First-principles data

At the r2SCAN molecular dynamics level, one impact of a neutral 50 eV Ar atom on initially adsorbate-free p(2×2) asymmetric-dimer Si(100) slab with F added at an areal density of 13.5 nm⁻² (incident along the normal, aimed at a point 0.1 Å from the highest Si atom, on a line that passes 1.30 Å from F 0.8 Å above the top and 1.50 Å from F 0.6 Å above the top, slab at 0 K, depths below the host's highest atom, negative above it) (remark: one trajectory, not a mean) shows a substrate kinetic energy E_k at 0.8 fs of 0.00 eV, a substrate kinetic energy E_k at 5 fs of 0.00 eV, a substrate kinetic energy E_k at 9.2 fs of 0.03 eV, a substrate kinetic energy E_k at 13.6 fs of 0.92 eV, a substrate kinetic energy E_k at 19 fs of 14.65 eV and a substrate kinetic energy E_k at 20.2 fs of 21.79 eV. At the r2SCAN molecular dynamics level, one impact of a neutral 25 eV H atom on WSe2 in the monolayer limit (incident along the normal, on a line that passes 0.51 Å from Se at the top and 1.48 Å from W 1.7 Å below the top, slab at 0 K, depths below the host's highest atom, negative above it) (remark: the pseudopotentials make the closest collision's repulsion too low; one trajectory, not a mean) shows a substrate kinetic energy E_k at 0.1 fs of 0.00 eV, a substrate kinetic energy E_k at 1 fs of 0.00 eV, a substrate kinetic energy E_k at 1.9 fs of 0.00 eV, a substrate kinetic energy E_k at 2.9 fs of 0.00 eV, a substrate kinetic energy E_k at 4.1 fs of 0.14 eV and a substrate kinetic energy E_k at 5.2 fs of 0.49 eV. At the r2SCAN molecular dynamics level, one impact of a neutral 50 eV Ar atom on amorphous SiO2 with 1.4 free OH groups per nm² (incident at 30° from the normal, on a line that passes 1.65 Å from O 0.6 Å below the top and 1.90 Å from Si 1.2 Å below the top, slab at 0 K, depths below the host's highest atom, negative above it) (remark: one trajectory, not a mean; a learned potential made the glass) shows a substrate kinetic energy E_k at 0.8 fs of 0.00 eV, a substrate kinetic energy E_k at 5 fs of 0.00 eV, a substrate kinetic energy E_k at 9.2 fs of 0.01 eV, a substrate kinetic energy E_k at 13.5 fs of 0.24 eV, a substrate kinetic energy E_k at 17.8 fs of 1.45 eV and a substrate kinetic energy E_k at 22.3 fs of 2.62 eV. At the r2SCAN molecular dynamics level, one impact of a neutral 25 eV Xe atom on clean TiN(100) surface (incident along the normal, aimed at a point 0.1 Å from the highest Ti atom, on a line that passes 0.10 Å from Ti 0.2 Å below the top and 0.10 Å from N 2.2 Å below the top, slab at 0 K, depths below the host's highest atom, negative above it) (remark: one trajectory, not a mean) shows a substrate kinetic energy E_k at 277 fs of 5.43 eV. According to r2SCAN molecular dynamics, one impact of a neutral 50 eV Ar atom on pristine aluminum (100) surface (incident along the normal, aimed at a point 0.1 Å from the highest Al atom, on a line that passes 0.10 Å from Al at the top and 1.90 Å from Al 2.1 Å below the top, slab at 0 K, depths below the host's highest atom, negative above it) (remark: one trajectory, not a mean) has a substrate kinetic energy E_k at 296.1 fs of 3.29 eV. According to r2SCAN molecular dynamics, one impact of a neutral 25 eV Ar atom on reconstructed bare β-Si3N4(0001) (incident along the normal, on a line that passes 0.67 Å from N 0.5 Å below the top and 1.64 Å from Si 0.9 Å below the top, slab at 0 K, depths below the host's highest atom, negative above it) (remark: one trajectory, not a mean) has a substrate kinetic energy E_k at 42 fs of 8.80 eV, a substrate kinetic energy E_k at 55.1 fs of 5.39 eV, a substrate kinetic energy E_k at 116.8 fs of 6.01 eV, a substrate kinetic energy E_k at 167.3 fs of 6.20 eV, a substrate kinetic energy E_k at 220.2 fs of 7.83 eV and a substrate kinetic energy E_k at 253.4 fs of 6.01 eV. According to r2SCAN molecular dynamics, one impact of a neutral 50 eV Kr atom on clean monoclinic HfO2(-111) surface (incident along the normal, on a line that passes 0.80 Å from O 1.2 Å below the top and 1.59 Å from Hf 1.2 Å below the top, slab at 0 K, depths below the host's highest atom, negative above it) (remark: one trajectory, not a mean) has a substrate kinetic energy E_k at 35.7 fs of 11.10 eV, a substrate kinetic energy E_k at 42.8 fs of 17.25 eV, a substrate kinetic energy E_k at 141.3 fs of 16.86 eV, a substrate kinetic energy E_k at 263.6 fs of 15.41 eV, a substrate kinetic energy E_k at 372.1 fs of 13.68 eV and a substrate kinetic energy E_k at 492.1 fs of 11.48 eV. According to r2SCAN molecular dynamics, one impact of a neutral 75 eV Ar atom on pristine tungsten (110) surface (incident along the normal, aimed at a point 0.1 Å from the middle of the widest gap between the top atoms, on a line that passes 1.57 Å from W at the top and 1.73 Å from W at the top, slab at 0 K, depths below the host's highest atom, negative above it) (remark: one trajectory, not a mean) has a substrate kinetic energy E_k at 0.7 fs of 0.00 eV, a substrate kinetic energy E_k at 4.1 fs of 0.00 eV, a substrate kinetic energy E_k at 7.5 fs of 0.00 eV, a substrate kinetic energy E_k at 11 fs of 0.00 eV, a substrate kinetic energy E_k at 14.4 fs of 0.02 eV and a substrate kinetic energy E_k at 18.1 fs of 0.25 eV. According to r2SCAN molecular dynamics, one impact of a neutral 50 eV Ar atom on bare amorphous Al2O3 (incident along the normal, on a line that passes 0.79 Å from O 0.6 Å below the top and 0.88 Å from Al 1.2 Å below the top, slab at 0 K, depths below the host's highest atom, negative above it) (remark: one trajectory, not a mean; a learned potential made the glass) has a substrate kinetic energy E_k at 0.8 fs of 0.00 eV, a substrate kinetic energy E_k at 5 fs of 0.00 eV, a substrate kinetic energy E_k at 9.2 fs of 0.03 eV, a substrate kinetic energy E_k at 13.4 fs of 1.13 eV, a substrate kinetic energy E_k at 19 fs of 11.71 eV and a substrate kinetic energy E_k at 20 fs of 14.50 eV. According to r2SCAN molecular dynamics, one impact of a neutral 50 eV Ar atom on MoS2 in the monolayer limit (incident at 55° from the normal, on a line that passes 1.18 Å from S at the top and 1.53 Å from S at the top, slab at 0 K, depths below the host's highest atom, negative above it) (remark: one trajectory, not a mean) has a substrate kinetic energy E_k at 0.8 fs of 0.00 eV, a substrate kinetic energy E_k at 5 fs of 0.00 eV, a substrate kinetic energy E_k at 9.2 fs of 0.00 eV, a substrate kinetic energy E_k at 13.4 fs of 0.00 eV, a substrate kinetic energy E_k at 17.6 fs of 0.02 eV and a substrate kinetic energy E_k at 21.9 fs of 0.25 eV. At the r2SCAN molecular dynamics level, one impact of a neutral 35 eV Ar atom on monolayer hexagonal BN (h-BN), freestanding (incident along the normal, aimed at a point 0.1 Å from the middle of the widest gap between the top atoms, on a line that passes 1.35 Å from N at the top and 1.38 Å from B at the top, slab at 0 K, depths below the host's highest atom, negative above it) (remark: one trajectory, not a mean) shows a substrate kinetic energy E_k at 66.9 fs of 17.93 eV, a substrate kinetic energy E_k at 92.5 fs of 16.52 eV, a substrate kinetic energy E_k at 114.2 fs of 15.99 eV and a substrate kinetic energy E_k at 154.6 fs of 17.30 eV.